HISS run on (110) TaRuCoGa surface in F-43m, No. 216, 4.3 Å thick film finished: calculated band gap = 0.00 eV
HSEsol run on MgTiCuIn, film, in (110) orientation,, approximately 11 Å thick, with Sn on the outermost In sites finished: calculated band gap = 0.00 eV
r²SCAN run on (001) Y6Rh5Ga surface in Immm, No. 71, 14.5 Å thick film finished: calculated band gap = 0.00 eV
HSE06 run on Li2Ti2Pt2AlGa in P4mm, No. 99 finished: calculated band gap = 0.00 eV
PBEsol run on Mg3Ni2In2 in R-3m, No. 166 finished: calculated band gap = 0.00 eV
r²SCAN run on (110) Pt5Ge surface in C2/m, No. 12, 8.9 Å thick film finished: calculated band gap = 0.00 eV
SCAN0 run on LiCaInF6 in P3, No. 143 finished: calculated band gap = 8.03 eV
HSE06 run on HfTaSb2 in P2_1, No. 4 finished: calculated band gap = 0.00 eV
PBEsol run on HfPtZn in Cmcm, (100) surface, 4.3 Å film finished: calculated band gap = 0.00 eV
v2-sregTM run on Sc6SiGe2Br6 in C2/m, No. 12 finished: calculated band gap = 0.00 eV
HSE12 run on (11-20) Mo2GaC surface in R3m, No. 160, 4.5 Å thick film finished: calculated band gap = 0.00 eV [experimental value: bulk Mo2GaC (MAX phase, P63/mmc): band gap 0 eV (a metal, no gap)]
r²SCAN run on (110) Au3Ag2 surface in I4/mmm, No. 139, 4.0 Å thick film finished: calculated band gap = 0.00 eV
HSEsol run on (11-20) Rb2NaRhCl6 surface in P-3m1, No. 164, 10.4 Å thick film finished: calculated band gap = 3.13 eV
PBEsol run on SrIn2Bi, (100) film, about 10 Å thick (on the ordered crystal's own axes) finished: calculated band gap = 0.00 eV
PBEsol run on Fe2CoPt5Ni4 in P1, No. 1 finished: calculated band gap = 0.00 eV
HSE06 run on (10-10) Mn6Ge2P surface in P-62m, No. 189, 10.9 Å thick film finished: calculated band gap = 0.00 eV
HSE06 run on Ga4GeSb2Te in I-42m finished: calculated band gap = 0.77 eV
HSE12s run on Nb5Cr in Cmmm, (010) surface, 6.7 Å film finished: calculated band gap = 0.00 eV
LDA run on (0001) Co2Ga2Sn surface in P-3m1, No. 164, 9.7 Å thick film finished: calculated band gap = 0.00 eV
r²SCAN run on (010) Mg2La3In4 surface in C2/m, No. 12, 9.9 Å thick film finished: calculated band gap = 0.00 eV
r²SCAN run on (11-20) HfNb2WN4 surface in P-6m2, No. 187, 4.5 Å thick film finished: calculated band gap = 0.00 eV
HSE06 run on Al5Se8 in F-43m, No. 216 finished: calculated band gap = 0.00 eV
r²SCAN run on (110) PtSe surface in P4_2/m, No. 84, 11.9 Å thick film finished: calculated band gap = 0.00 eV
PBEsol run on (0001) TaSn2 surface in P6_422, No. 181, 9.8 Å thick film finished: calculated band gap = 0.00 eV